DFT results

compound & space group & case & theory & remark & result \\
\hline
COH on the Si-terminated C49-TiSi₂(021) surface (a < c < b) & - & - & rev-vdW-DF2 & - & net charge of the adsorbed species by Bader analysis -1.66 e; ΔWF on adsorption, 1.36 nm² per adsorbate -0.09 eV; highest harmonic wavenumber of the adsorbate 3574 cm^-1 \\
H:Si₀.₅Ge₀.₅(100)-2×1 with both atoms of every dimer singly H-terminated & - & band of the Ge-H stretch of GeH bonded to Ge and two Si (one mode per cell) at the reacting site after the step Si-H* + MoO2Cl2 → Si-MoO2Cl* + HCl, slab model with a cell area of 1.2 nm² & rev-vdW-DF2 & not checked against measurements; one random arrangement of the alloy; the product may have lower forms & out-of-plane IR intensity per cell 12 km/mol \\
CHCC(ads) → CH(ads) + C2(ads) on Ni(111) & - & - & RPBE//rev-vdW-DF2 & not checked against measurements & energy of reaction with all species adsorbed separately 0.25 eV \\
the aqueous cleavage of the Ge-Si bond of Ge(SiH3)(OH)2-SiH3 (a cluster model of SiGe) by water (helped by F⁻) & - & 3 further explicit waters, etchant at 1 mol/L, associative path & ωB97M-V/SMD//B3LYP-D4 & this method missed its lab check; ωB97M-V's barriers for Ge and SiGe are far above those from measured etch rates & ΔG‡ at 25 °C (maximum rise in G from the reactants or any prior minimum) 133.2 kJ mol⁻¹; base-10 logarithm of the per-bond Eyring rate in s⁻¹ at 25 °C and an etchant concentration of 1 mol L⁻¹ -10.5; per-bond log_10(k_TST/L mol⁻¹ s⁻¹) at 25 °C in the dilute limit -10.5 \\
amorphous InGaZnO4 (cooled at 3 K/ps) & - & O atom (bonded to 3 In and 1 Zn; 3.21 Å from the defect) at interstitial H (charge -1; as a hydroxyl; nearest metals Ga at 2.4 Å, Zn at 2.5 Å, Zn at 2.6 Å, In at 2.7 Å and In at 2.8 Å) & LAK on r²SCAN geometries & such values missed their lab check; a learned potential made the glass; metals trap two of the electrons, and in HSE06 such forms are almost never as stable as charge +1; includes a lasting rearrangement of the glass & ¹⁷O quadrupolar coupling constant C_Q 1.58 MHz \\
LaLuO₃ with the perovskite structure & - & (001) film, +3% epitaxial strain, P21/m phase, pseudocubic a ≤ b, monodomain, at constant strain and T = 0 K & DFT (LDA) & not checked against measurements & out-of-plane εr between E = −1 and +1 MV/cm 24.1; P_ind normal to the film (E = 1 MV/cm) 2.05 μC/cm2; out-of-plane energy storage density at 1 MV/cm 1.02 J/cm³ \\
clean TiN(100) & - & tricarbonyl(trimethylenemethane)ruthenium adsorbed on a full inhibitor layer of 1,2,4-triazole (bound by triazole → C2H2N3* + ½ H2; 5.6 per nm²), less one molecule per cell,, 1.78 nm² periodic slab model & transition-state theory on optB88-vdW//r²SCAN+rVV10 & not checked against measurements; with estimated vibrations & molecular desorption activation energy from the local Arrhenius slope at 250 °C 0.91 eV; log10 k_des (k_des in s⁻¹) for desorption of the intact molecule at 150 °C 6.7; log10 k_des (k_des in s⁻¹) for desorption of the intact molecule at 250 °C 8.8; log10 k_des (k_des in s⁻¹) for desorption of the intact molecule at 350 °C 10.2 \\
substitutional Ti at the Co site 3.0 Å below the Co/Si-terminated CoSi(100) surface & - & - & RPBE on rescaled rev-vdW-DF2 geometries & the same calculation in rev-vdW-DF2 missed its lab check on pure metals & impurity segregation energy, E(this site) − E(same site type 4.3 Å deep) -0.51 eV \\
an isolated pair of neutral Li and Zn atoms & - & lowest electronic state found, relative to the separate atoms & scalar-relativistic Hartree-Fock & not checked against measurements & V(r = 1.3 Å) 7.828 eV; V(r = 1.4 Å) 5.972 eV; V(r = 1.5 Å) 4.601 eV; V(r = 1.6 Å) 3.573 eV; V(r = 1.8 Å) 2.224 eV; V(r = 2 Å) 1.317 eV \\
reaction Rh(NH₂)(OAc)₂(g) + e⁻ → Rh(NH₂)(OAc)(g) + OAc⁻(g) & - & - & PBE0-D3(BJ)//ωB97X-D3(BJ) & not checked against measurements & thermochemical threshold at 0 K 0.01 eV \\
cleavage of the B–O bond in the borosilicate glass model cluster B(OH)₂-OSi(OH)₃ by aqueous H₃PO₄ & - & plus 2 explicit H2O, etchant conc. 1 M, proceeding associatively & LC-ωPBE-D3(BJ)/SMD//B3LYP-D4 & this method missed its lab check & ΔG‡ at 25 °C (maximum rise in G from the reactants or any prior minimum) 54.1 kJ mol⁻¹; base-10 logarithm of the per-bond Eyring rate in s⁻¹ at 25 °C and an etchant concentration of 1 mol L⁻¹ 3.3 \\
hexagonal La₂O₃ & P3̄m1, No. 164 & (Si_La–V_O) defect complex, global-minimum configuration found for each charge state & DFT-HSE06 & not checked against measurements & relaxation volume (charge state +1, electron reservoir at the VBM) 0.0 Å3; ΔV_rel (q = +1, EF = EC) 0.9 Å3; strain derivative of the defect formation energy, dE_f/dε, for biaxial tension in the (001) plane, q = +1, EF at the VBM 222 meV/%; strain derivative of the defect formation energy for uniaxial stress along [100] (tensile strain positive), charge state +1, EF at the VBM, minimum over defect orientations 30 meV/%; max. dE_f/dε over orientations (uniaxial stress ∥ [100], tensile ε > 0, q = +1, EF = E_VBM) 52 meV/% \\
(011̄2) face of α-AlF₃ after addition of one AlF₃ formula unit & - & reaction Al* + 3 F* + Hhfac(g) → AlF2(hfac)(g) + HF(g) at the added Al atom (originally bonded to 5 F), in-plane supercell area: 1.92 nm2 & rev-vdW-DF2//r²SCAN+rVV10 & r2SCAN+rVV10 missed its lab check on which materials etch & overall reaction energy per removed atom 2.05 eV \\
gas-phase DEA reaction IrCl(CO) + e⁻ → Ir(CO) + Cl⁻ & - & - & CCSD(T)//ωB97X-D3(BJ) & not checked against measurements & thermochemical threshold at 0 K -0.23 eV \\
amorphous Si₃N₄ with surface densities of 4.3 NH₂ and 4.3 NH per nm² & - & methoxytrimethylsilane adsorbed, surface cell area 1.16 nm², p = 10 Pa & transition-state theory on HSE06-D3(BJ)//r²SCAN+rVV10 & not checked against measurements; one patch of a glass that a learned potential made; the slab has a lower form & log10 θeq of the intact molecule at 250 °C, neglecting reactions -6.6 \\
initially bare InP(110), after adsorbing 8.2 H per nm² & - & removal of one surface atom as InH(g), 1.47 nm² cell & r²SCAN+rVV10 & not checked against measurements; an upper bound & E_removal (easiest site found, any ligands from the surface) 4.28 eV \\
cubic BAs & - & P_B defect, +2 charge state, excluding phonon scattering by free carriers & HSE06 (partly with r²SCAN force constants) + T-matrix and Boltzmann transport & the same calculation in r2SCAN missed its lab check on dopants that give free carriers; from a small supercell, whose images affect the defect strongly & phonon thermal conductivity at room temperature and a defect density of 1 × 10¹⁷ cm⁻³ 1610 W m⁻¹ K⁻¹; phononic thermal conductivity at room temperature with 1 × 10¹⁸ defects per cubic centimeter 1470 W m⁻¹ K⁻¹; lattice thermal conductivity at room temperature for a defect concentration of 1 × 10¹⁹ cm⁻³ 892 W m⁻¹ K⁻¹; lattice thermal conductivity at room temperature for a defect concentration of 1 × 10²⁰ cm⁻³ 310 W m⁻¹ K⁻¹; phonon thermal conductivity at room temperature and a defect density of 1 × 10²¹ cm⁻³ 110 W m⁻¹ K⁻¹ \\
aqueous cleavage of the Si-H bond of Si(BH3⁻)(SiH3)(OH)-H (a cluster model of silicon with boron) by water & - & pure water, 3 explicit water molecules added, direct reaction, no adduct formed & ωB97M-V/SMD//B3LYP-D4 & this method missed its lab check; the change with temperature is unreliable & ΔG‡ at 80 °C (maximum rise in G from the reactants or any prior minimum) 157.7 kJ mol⁻¹; log₁₀(k_TST/s⁻¹) per bond (pure H₂O, 80 °C) -10.5; ΔG‡ at 160 °C (maximum rise in G from the reactants or any prior minimum) 172.1 kJ mol⁻¹; log₁₀(k_TST/s⁻¹) per bond (pure H₂O, 160 °C) -7.8 \\
slab model of the orthorhombic Pca21 ZrO₂ (111) surface (free-standing, 5 cation layers) & - & polarization along c, H₂O adsorbed on both sides, 4 per side per 46 Å² surface cell & r²SCAN on r²SCAN+rVV10 geometries & not checked against measurements & relative energy of the parent bulk polymorph, referenced to bulk monoclinic P21/c 50.0 meV per cation \\
Li₂Si & R3̄m, No. 166 & relaxed using the r2SCAN functional & PBEsol + Boltzmann transport with a constant relaxation time & the same calculation in r2SCAN missed its lab check on Hall coefficients for a constant mean free path; so anisotropic that a polycrystal's value can lie far from the mean & weak-field ordinary Hall coefficient at 295 K with the magnetic field along the a axis -3.79 ×10⁻¹⁰ m³/C; low-field ordinary Hall coefficient RH at 295 K for B ∥ c -0.780 ×10⁻¹⁰ m³/C; ordinary RH at 295 K (low-field limit, directional average, negative if electron-like) -2.79 ×10⁻¹⁰ m³/C \\
Ti(0001) bearing 0.8 terrace I per nm² & - & etch step *TiI2 + *I → TiI3(g) (the Ti is an adatom, and takes I from the terrace), in-plane supercell area: 1.19 nm2 & r²SCAN+rVV10 & r2SCAN+rVV10's magnetism here may be an artefact; the open-shell product is less sure & ZPE correction to the reaction energy with products fully separated -0.02 eV \\
BN & F-43m & Ni on B's site, neutral, 3 unpaired electrons & PBEsol (partly with r²SCAN force constants) + T-matrix and Boltzmann transport & the same calculation in r2SCAN missed its lab check; leaves out scattering by the defect's spin or reorientation; from a small supercell, whose images affect the defect strongly & phonon thermal conductivity at room temperature and a defect density of 1 × 10¹⁷ cm⁻³ 864 W m⁻¹ K⁻¹; phononic thermal conductivity at room temperature with 1 × 10¹⁸ defects per cubic centimeter 834 W m⁻¹ K⁻¹; lattice thermal conductivity at room temperature for a defect concentration of 1 × 10¹⁹ cm⁻³ 696 W m⁻¹ K⁻¹; lattice thermal conductivity at room temperature for a defect concentration of 1 × 10²⁰ cm⁻³ 373 W m⁻¹ K⁻¹; phonon thermal conductivity at room temperature and a defect density of 1 × 10²¹ cm⁻³ 118 W m⁻¹ K⁻¹ \\
polar orthorhombic (Pca2_1) HfO₂, Gd on 12.5% of cation sites, Ge on 6.25% of cation sites, compensating O vacancies on 3.12% of O sites & - & no applied stress, random alloy modelled by one Hf₂₆Gd₄Ge₂O₆₂ SQS, single-domain, axis convention: 1 the longest axis, 3 parallel to P on the fluorite-referenced branch & DFT-HSE06 & not checked against measurements & piezoelectric tensor component e33 -0.57 C m⁻²; piezoelectric tensor component e31 -0.49 C m⁻²; piezoelectric tensor component e32 -0.65 C m⁻²; piezoelectric tensor component e15 0.15 C m⁻²; piezoelectric tensor component e24 0.87 C m⁻² \\
Si & - & (Ge_Si–Nᵢ) defect complex, charge 0, spin 1/2, about Cs symmetry, nucleus: Si with 4 Si at 2.37 to 2.46 Å, 3.31 Å from the atom with the most spin & r²SCAN on HSE06 geometries & - & Voronoi spin population of the atom 0.047 electrons \\
Al4Ca & I4/mmm & interstitial Cl & RPBE + defect scattering theory & not checked against measurements; a host atom left its site as it relaxed; may depend on the cell's size & Δρ0,avg/c in the dilute limit 37.2 μΩ cm per at.% \\
NH₃ on fluorinated rutile TiO₂(110) (5.2 terminal F and 5.2 bridging F per nm²) & - & molecularly adsorbed at 0.87 per nm² & r²SCAN+rVV10 & not checked against measurements; depends on the slab's thickness; the surface is metastable, as it has a lower form & E_slab+ads − E_slab − E_ads,free -0.88 eV \\
amorphous In-Zn oxide (In:Zn = 1:3) & - & O atom (bonded to 2 In and 2 Zn; 3.24 Å from the defect) at an O vacancy (charge 0; the missing O was bonded to 2 In and 2 Zn; nearest metals In at 1.4 Å, Zn at 2.1 Å, In at 2.7 Å, Zn at 3.2 Å and Zn at 3.3 Å) & HSE06 on r²SCAN geometries & such values missed their lab check; a learned potential made the glass; includes a lasting rearrangement of the glass & ¹⁷O quadrupolar coupling constant C_Q -2.98 MHz \\
clean (111) facet of Cu & - & reaction RuO4 → RuO3* + O* at a full inhibitor layer of ethanol (bound by EtOH → C2H5O* + ½ H2; 4.7 per nm²), surface cell area 1.48 nm², p = 10 Pa & transition-state theory on r²SCAN+rVV10 & not checked against measurements; from a constrained structure, not a true saddle; the inhibitors move aside, over an unknown barrier; the product can fall back, so it assumes a further step that takes 1 s; with estimated vibrations & lg(r_net / s⁻¹) per site, competing pathways excluded, T = 150 °C -2.2; lg(r_net / s⁻¹) per site, competing pathways excluded, T = 250 °C -1.6; lg(r_net / s⁻¹) per site, competing pathways excluded, T = 350 °C -1.2 \\
Pt₃Bi₂Se₂ & I2₁3, No. 199 & relaxed using the r2SCAN functional & LAK & - & mean Fermi velocity vF 6.78 ×10⁵ m/s \\
short-circuited Pt(001)/PbTiO₃(001)/Pt(001) capacitor with a tetragonal P4mm film & - & 17 cation planes thick, ending in TiO2, fcc Pt strained to fit the film, abrupt single-domain model, with Nb in place of all the outermost cations at its top interface & LDA on r²SCAN+rVV10 geometries & not checked against measurements; a band edge may be pinned at the Fermi level & difference in electron barrier height averaged over both contacts (upward minus downward polarisation) 0.29 eV \\
gaseous bis(acetylacetonato)zinc (Zn(acac)2) & - & C atom (bonded to O and 2 C; one of 4 alike), free molecule & r²SCAN on r²SCAN+rVV10 geometries & - & Bader charge on C in the ground state 0.83 e; Bader charge on core-ionised C, counting the hole's positive charge -0.36 e \\
amorphous Al2O3 with 7.2 OH per nm² & - & reaction [C2H3O2]* + Mo(PhEt)2 → [C2H3O2]Mo(PhEt)* + PhEt (Mo(PhEt)2 = bis(ethylbenzene)molybdenum) at a full inhibitor layer of acetic acid (bound by AcOH + OH* → C2H3O2* + H2O; 5.4 per nm²), 1.11 nm² cell & rev-vdW-DF2//r²SCAN+rVV10 & not checked against measurements; an unconfirmed saddle; one patch of a glass that a learned potential made; the reference layer relaxed to a lower form; the slab has a lower form & ΔE‡ relative to the separated reactants 0.79 eV; energy barrier with respect to the adsorbed state 1.46 eV \\